Simulation summary

| formula | symmetry | case | functional | remark | highest-frequency Γ mode without LO–TO splitting [cm-1] |
|---|---|---|---|---|---|
| AgCdGaSe3 | #8 | keeping the AgCdInSe3 lattice | DFT-r2SCAN | without LO-TO splitting | 242 |
| SrScZn4 | #47 | keeping the CaScZn4 lattice | DFT-r2SCAN | without LO-TO splitting | 244 |